Calculations on ZrNiCuZn (#216) with HSE06 (remark: doubtful: it includes the strain energy of another functional's geometry) yield a formation energy of -0.3 eV atom⁻¹.
With PBEsol, we obtain for rock-salt PbSe ([111] axis strained uniaxially by -2.4%) an E(ε) − E(0) of 2.390 meV/atom and a uniaxial stress σ (positive in tension) of -1.086 GPa.
With HSE06, we obtain for Ca3AlO (Pm-3m) (+0.5% uniaxial strain along [110]) (remark: doubtful: the k-mesh, or the interpolation on it, may be too coarse) an E(ε) − E(0) of 0.190 meV/atom and a uniaxial stress σ (positive in tension) of 0.532 GPa.
Calculations on Sr3SSe2 (P-3m1) (+1% uniaxial strain along [1-100], other dimensions held) with HISS yield a calculated minimum direct band gap of 4.112 eV, an E(ε) − E(0) of 0.799 meV/atom and a uniaxial stress σ (positive in tension) of 0.860 GPa.
With PET-MAD-S 1.6 (machine-learned potential), we obtain for RbCdIrI4Cl2 (C2) a cell volume per atom of 37 Å3/atom.
Calculations on ordered W₀.₂₅Mo₀.₇₅ (#12) with r²SCAN yield a DOS within ~0.4 eV of E_F of 0.564 states/eV per atom.
With LDA (VWN), we obtain for RhCu₂Al (#216) a DOS within ~0.2 eV of E_F of 0.431 states/eV per atom and a mean Fermi velocity ⟨v_F⟩ of 6.501 10⁵ m/s.
With HSE06, we obtain for ZrPtPdIn (#216) a DOS within ~0.2 eV of E_F of 0.502 states/eV per atom, a mean Fermi velocity ⟨v_F⟩ of 5.274 10⁵ m/s, a polycrystalline shear modulus in the Voigt-Reuss-Hill approximation of 37.75 GPa, a Young's modulus (Voigt–Reuss–Hill average) of 105.2 GPa, a C11 of 187.0 GPa and a C12 of 153.4 GPa.
With r²SCAN, we obtain for RbScO2 (P63/mmc) (at 3 GPa) a frequency of the lowest Γ-point optical mode (negative values denote imaginary frequencies) of 74.30 cm-1.
Calculations on Cs₂KInCl₆ (#225) with r2SCAN0 yield a calculated minimum direct band gap of 6.351 eV.
Calculations on stannite Ag₂ZnSiS₄ with RS-DDH yield a calculated VBM–CBM gap of 2.5 eV. When Ag2ZnSiS4 (monoclinic, Pc) is measured, the band gap is 3.28 eV (direct).
Calculations on Mg₂HgZnSeTe₃ (#8) with HSE06 yield a calculated VBM–CBM gap of 1.4 eV.